## ordered Ba₀.₅Sr₀.₅TaO₃ (P4/mmm)
WC results
DOS within ~0.2 eV of E_F: 0.244 states/eV per atom

## GaAl3P4 (Pmm2), -1.5% biaxial strain in the (100) plane
GAM results
remark: without LO-TO splitting
highest phonon wavenumber at q = 0 (without LO–TO splitting): 454 cm^-1

## Pt5GeP (P4/mmm), on the lattice of Pt5SnP
DFT (r2SCAN) results
mean nearest-neighbour distance: 2.550 Å
⟨d_NN⟩ (Ge site, 12-fold coordination): 2.858 Å

## HfTi2Cr2N5 (R3m), +0.8% biaxial strain in the (0001) plane
DFT (r2SCAN) results
total magnetic moment per atom: 0.5 μ_B/atom

## Sr₂Ca₂Sb₂S (I4/mmm)
hybrid DFT (HSE06) results
computed min. direct gap: 1.706 eV
hole effective mass m_h* harmonically averaged over directions: 0.360 m₀

## Ba2Pt2Pd2Sb3 (I-4m2)
hybrid DFT (HSE06) results
V/N: 25 Å^3/atom

## HfNb2MoC4 (C2/m), -1.5% uniaxial strain along [001]
vdW-DF-C09 results
V/N: 11 Å^3/atom

## Bi₂ScS₄I (C2/m)
HLE17 results
remark: doubtful
conduction-band effective mass: 1.19 m₀

## TiMoAuAl₅ (Pmm2)
PET-MAD-S 1.6 (machine-learned potential) results
ΔH_f: -0.4 eV/atom

## Pb₃SnS₄ (C2/c)
PET-MAD-S 1.6 (machine-learned potential) results
V/N: 26 Å^3/atom

## Ge2H8NO2P (P21/c)
rVV10 results
remark: doubtful: it relaxed to a cell whose proportions differ from the given one's by over 8%; without LO-TO splitting
highest phonon wavenumber at q = 0 (without LO–TO splitting): 3093 cm^-1

## Sr₂LaO₃F (P4/nmm)
CAM-B3LYP results
computed min. direct gap: 6.153 eV

## NiRhTe (F-43m)
SOGGA results
V/N: 17 Å^3/atom

## BaSrMgGa2P4 (Cm)
mBEEF results
remark: doubtful: it includes the strain energy of another functional's geometry
ΔH_f: -0.8 eV/atom

## Sr₂Ti₂As₂OF₂ (I4/mmm)
r2SCAN+rVV10 results
DOS within ~0.2 eV of E_F: 0.374 states/eV per atom

## Ti₂FePd₉ (P4/mmm)
MS-PBEl results
total magnetic moment per atom: 0.4 μ_B/atom